Calculations on Al$_{3}$Ru$_{2}$ (space group P-3m1, #164) with optB88-vdW yield a D(E) averaged from about 0.2 eV below to about 0.2 eV above E$_{F}$ of 0.378 states/eV per atom. With PBEsol+D3(BJ), we obtain for Ca3MgCu2 (space group P4/mmm) a D(E) averaged from about 0.2 eV below to about 0.2 eV above E$_{F}$ of 0.828 states/eV per atom. With HSE06 hybrid DFT, we obtain for Mo$_{2}$W$_{7}$ (space group P-3m1, #164) a D(E) averaged from about 0.2 eV below to about 0.2 eV above E$_{F}$ of 0.300 states/eV per atom. Calculations on Zr$_{3}$Nb$_{3}$C$_{4}$ (space group C2, #5) with HSE06 hybrid DFT yield a D(E) averaged from about 0.2 eV below to about 0.2 eV above E$_{F}$ of 0.491 states/eV per atom. Calculations on Si$_{2}$Te (space group Cmcm, #63) (P = 2 GPa) with SCAN yield a D(E) averaged from about 0.2 eV below to about 0.2 eV above E$_{F}$ of 0.110 states/eV per atom. With GGA-PBEsol, we obtain for W$_{3}$Al$_{5}$ (space group Pmmm, #47) (lattice fixed to that of Nb$_{3}$Al$_{5}$) a D(E) averaged from about 0.2 eV below to about 0.2 eV above E$_{F}$ of 0.693 states/eV per atom. With revTPSS, we obtain for HfGaAl$_{2}$ (space group P4/mmm, #123) a D(E) averaged from about 0.2 eV below to about 0.2 eV above E$_{F}$ of 0.445 states/eV per atom. With AM05, we obtain for HgSnSe (space group Cmme, #67) (P = 1.5 GPa) a D(E) averaged from about 0.2 eV below to about 0.2 eV above E$_{F}$ of 0.135 states/eV per atom. Calculations on Cu$_{6}$Zn$_{2}$N (space group Fm-3m, #225) with DFT-LDA yield a D(E) averaged from about 0.2 eV below to about 0.2 eV above E$_{F}$ of 0.381 states/eV per atom. With r2SCAN meta-GGA, we obtain for PdTeSe (space group Pmn2$_{1}$, #31) a D(E) averaged from about 0.2 eV below to about 0.2 eV above E$_{F}$ of 0.490 states/eV per atom, an orientationally averaged unscreened plasma frequency of 3.662 eV, a ρ$_{0λ}$ averaged over transport directions of 19.69 10⁻¹⁶ Ω m² and a total-energy difference E − E_P3m1 of 37.35 meV per atom. Calculations on Ti$_{2}$Se (space group P4/nmm, #129) with HSE06 hybrid DFT yield a D(E) averaged from about 0.2 eV below to about 0.2 eV above E$_{F}$ of 0.484 states/eV per atom. Calculations on CaAuZn$_{2}$Si (space group I4mm, #107) ([100] axis strained uniaxially by -2.4%) with HSE06 hybrid DFT yield a D(E) averaged from about 0.2 eV below to about 0.2 eV above E$_{F}$ of 0.278 states/eV per atom, a strain energy of 3.770 meV per atom and a uniaxial stress σ (positive in tension) of -2.618 GPa. With DFT-LDA, we obtain for ScInZr2B4 (space group Cmmm) a D(E) averaged from about 0.2 eV below to about 0.2 eV above E$_{F}$ of 0.682 states/eV per atom. Calculations on lithium niobate-type TiFeO$_{3}$ with PBEsol+SOC yield a D(E) averaged from about 0.2 eV below to about 0.2 eV above E$_{F}$ of 0.741 states/eV per atom, a maximum spin magnetic moment on a single atom of 3.299 μ_B and a largest single-atom μ$_{orb}$ (magnitude) of 0.050 μ_B. In the lab, TiFeO3 (R-3) shows an ordered moment of 4 μB (for Fe, approximate, neutron diffraction). Calculations on TiRu$_{3}$ (space group Pm-3m, #221) with rSCAN yield a D(E) averaged from about 0.2 eV below to about 0.2 eV above E$_{F}$ of 1.096 states/eV per atom and a Fermi-surface average of v$_{F}$ of 4.583 10⁵ m/s. With rVV10+SOC, we obtain for Hf$_{2}$SnSe$_{4}$Te$_{2}$ (space group P3m1, #156) a D(E) averaged from about 0.2 eV below to about 0.2 eV above E$_{F}$ of 0.240 states/eV per atom. With DFT-LDA, we obtain for SrYIn4 (space group I-4m2) a D(E) averaged from about 0.2 eV below to about 0.2 eV above E$_{F}$ of 0.618 states/eV per atom. With rVV10, we obtain for MoVSe$_{2}$Te$_{2}$ (space group P3m1, #156) a D(E) averaged from about 0.2 eV below to about 0.2 eV above E$_{F}$ of 0.213 states/eV per atom, a spin polarization near the Fermi level of -65.76 %, a G$_{Hill}$ of 22.56 GPa, a Hill-averaged Young's modulus of 57.39 GPa, an elastic tensor component C$_{11}$ of 121.1 GPa and an elastic tensor component C$_{12}$ of 35.88 GPa. Calculations on La$_{2}$CoNiSe$_{6}$ (space group R-3, #148) with optB88-vdW+SOC yield a D(E) averaged from about 0.2 eV below to about 0.2 eV above E$_{F}$ of 0.627 states/eV per atom. Calculations on ZrTiSi (space group I4/mmm, #139) with HISS yield a D(E) averaged from about 0.2 eV below to about 0.2 eV above E$_{F}$ of 0.721 states/eV per atom. Calculations on ScAgSi (space group P-6m2, #187) with r2SCAN meta-GGA yield a D(E) averaged from about 0.2 eV below to about 0.2 eV above E$_{F}$ of 0.459 states/eV per atom, a Fermi-surface average of v$_{F}$ of 5.172 10⁵ m/s, an orientationally averaged unscreened plasma frequency of 4.589 eV, a basal-plane Drude plasma energy ħω_p of 3.982 eV, a Drude plasma energy ħω_p along the c axis of 5.609 eV and a ρ$_{0λ}$ averaged over transport directions of 13.94 10⁻¹⁶ Ω m². Calculations on BaTiAs$_{2}$ (space group P6$_{3}$/mmc, #194) ((0001)-plane biaxial strain: +3.6%) with vdW-DF3-opt2 (remark: doubtful) yield a D(E) averaged from about 0.2 eV below to about 0.2 eV above E$_{F}$ of 0.346 states/eV per atom. With r2SCAN meta-GGA, we obtain for LaSc$_{2}$AlN$_{4}$ (space group R3m, #160) (lattice fixed to that of YSc$_{2}$AlN$_{4}$) a D(E) averaged from about 0.2 eV below to about 0.2 eV above E$_{F}$ of 0.022 states/eV per atom. Calculations on TiV$_{2}$S$_{4}$Se$_{2}$ (space group P-3m1, #164) with vdW-DF2 yield a D(E) averaged from about 0.2 eV below to about 0.2 eV above E$_{F}$ of 0.480 states/eV per atom, a spin polarization near the Fermi level of 70.19 % and a maximum spin magnetic moment on a single atom of 1.140 μ_B.